L12 TiPt3 [Pm-3m] (+1% uniaxial strain along [001], other dimensions held) was studied in TPSS, where its strain energy per atom equals 1.314 meV/atom and its uniaxial stress (tension positive) equals 3.542 GPa. Within rMS-RPBEl, tetragonal Sr2CoO3Cl [P4/nmm] (without spin polarization) is found to have a calculated bandgap of 0.72 eV. Within r²SCAN+SOC, tetragonal Sc2CoGa intermetallic [P4/mmm] is found to have an average DOS within approximately ±0.2 eV of the Fermi level of 0.450 states/eV per atom, a largest atomic spin magnetic moment of 1.481 μB and a max. abs. orbital moment on a single atom of 0.045 μB. Within r2SCAN, monoclinic Cr2Fe5Pd3 intermetallic [P2/m] (remark: doubtful) is found to have an average DOS within approximately ±0.2 eV of the Fermi level of 0.634 states/eV per atom, a spin polarisation of the electronic states near the Fermi level of -43.28 % and a largest atomic spin magnetic moment of 3.236 μB. Within PBEsol, rhombohedral Mn2MoN (manganese molybdenum nitride) [R3m] (biaxially strained by +1% in the (11-20) plane) is found to have an average DOS within approximately ±0.2 eV of the Fermi level of 1.044 states/eV per atom, a mean Fermi velocity ⟨vF⟩ of 2.555 10⁵ m/s, a spin polarisation of the electronic states near the Fermi level of -10.60 %, a largest atomic spin magnetic moment of 1.109 μB, a strain energy per atom of 2.881 meV/atom and a half-trace of the in-plane stress tensor (compression negative) of 4.321 GPa. cubic TlPbBr3 (thallium lead bromide) [Pm-3m] was studied in PET-OMAD-S (machine-learned potential), where its formation energy equals -0.85 eV per atom. rhombohedral Ti2Nb2Ge3 (titanium niobium germanide) [R-3m] was studied in WC (remark: doubtful: the average over energy may be far from the value at the Fermi level itself, and can even change the other way), where its average DOS within approximately ±0.2 eV of the Fermi level equals 0.411 states/eV per atom. Within LDA, monoclinic C10H10Br4 [P2_1/c] is found to have a calculated minimum vertical band gap of 2.860 eV. Within PBEsol, Pt6PbAl [P4/mmm] is found to have a lowest ω_opt(Γ) (< 0 if imaginary) of 58.85 1/cm. Within LDA, monoclinic AgBr4 (silver bromide) [C2/m] (remark: doubtful) is found to have an average DOS within approximately ±0.2 eV of the Fermi level of 0.517 states/eV per atom. Within LDA, trigonal Pt3TeSSe4 [P3m1] is found to have a reflectance R at λ = 589 nm of 52.33 %, a n at 589 nm of 3.799, an Im(ñ) at 589 nm of 2.974, a n at 193 nm of 1.763 and an Im(ñ) at 193 nm of 1.881. Within PET-OMat-S (machine-learned potential), monoclinic Pt3S3TeSe2 [Cm] (biaxially strained by +1.6% in the (001) plane) (remark: doubtful: it relaxed to a cell whose proportions differ from the given one's by over 8%) is found to have an average volume per atom of 23.2 Å³/atom. monoclinic ordered Al0.25Ga0.75P0.5As0.5 [Cm] was studied in MACE-MPA-0 (machine-learned potential), where its formation energy equals -0.43 eV per atom. Within HSE06, orthorhombic Ti3Ta3Si4 (titanium tantalum silicide) [Amm2] (remark: doubtful: it includes the strain energy of another functional's geometry) is found to have a formation energy of -0.83 eV per atom. Within PET-OMAD-S (machine-learned potential), monoclinic SnAu2SbBi2 [Cm] (at a pressure of 3 GPa) (remark: doubtful) is found to have an average volume per atom of 25.8 Å³/atom. Within vdW-DF2, Hf2InC MAX phase [P63/mmc] (-3% uniaxial strain along [1-100]) is found to have an average DOS within approximately ±0.2 eV of the Fermi level of 0.257 states/eV per atom.